Crystal; Space group; System; Functional; Remark; Result
bare monoclinic HfO2(001); -; Cl atom (bonded to Al, and to Hf of the surface) of intact adsorbed AlMe2Cl, coverage 0.95 per nm²; r2SCAN on r2SCAN+rVV10 geometries; "the surface is metastable, as it has a lower form; a bond of the surface opens"; "Cl Bader charge (ground state) -0.75 e; net Bader charge of the core-ionized chlorine atom, core-hole charge included 0.00 e; Bader electrons gained by the adsorbate upon core-hole creation (overestimates the charge transfer) 0.19"
bare Ag(111) surface; -; "Cl atom (in Cl4Mo; bonded to Mo, and to Ag of the surface; one of 3 alike) of the adsorbed product of the step MoCl5 → MoCl4* + Cl*, 0.87 nm⁻² coverage"; r2SCAN on r2SCAN+rVV10 geometries; "may be in another magnetic state; the product may have lower forms"; "Cl Bader charge (ground state) -0.56 e; difference between the highest and lowest initial-state Cl 2p3/2 shifts of like atoms 0.09 eV"
α-cristobalite SiO2(101) with 4.9 Q³ silanols/nm²; -; Cl atom (bonded to Mo) of intact adsorbed MoCl5, 0.61 nm⁻² coverage; r2SCAN on r2SCAN+rVV10 geometries; -; "Cl Bader charge (ground state) -0.36 e; net Bader charge of the core-ionized chlorine atom, core-hole charge included 0.14 e; Bader electrons gained by the adsorbate upon core-hole creation (overestimates the charge transfer) 0.19"
bare zinc-blende ZnS(110); -; "Cl atom (bonded to Mo; one of 2 alike) of intact adsorbed MoO2Cl2, 0.82 nm⁻² coverage"; r2SCAN on r2SCAN+rVV10 geometries; -; "Cl Bader charge (ground state) -0.51 e; difference between the highest and lowest initial-state Cl 2p3/2 shifts of like atoms 0.19 eV"
uncovered (111) face of CoSi2 with a terminal silicon–cobalt–silicon trilayer; -; "Cl atom (in AlCl2; bonded to Al; one of 2 alike) of reacted AlMeCl2 (split into AlCl2 (on Co) and CH3 (on Si)), 0.91 nm⁻² coverage"; r2SCAN on r2SCAN+rVV10 geometries; other products may be lower; "Cl Bader charge (ground state) -0.80 e; net Bader charge of the core-ionized chlorine atom, core-hole charge included -0.04 e; Bader electrons gained by the adsorbate upon core-hole creation (overestimates the charge transfer) 0.55; difference between the highest and lowest initial-state Cl 2p3/2 shifts of like atoms 0.32 eV"
bare alpha-Al2O3 (0001); -; "Cl atom (bonded to Nb; Cl-Nb 2.44 Å) of intact adsorbed NbCl5, 0.73 nm⁻² coverage"; r2SCAN on r2SCAN+rVV10 geometries; at best metastable, as a reacted form is lower; Cl Bader charge (ground state) -0.50 e
dititanium nitride; #136; interstitial Cl atom, energetically preferred kick-out site, Cl on the N site with the N atom pushed off-lattice, Cl coordinated by 6 Ti; r2SCAN; -; "Cl Bader charge -1.52 e; V_Bader(Cl) 17.1 Å3"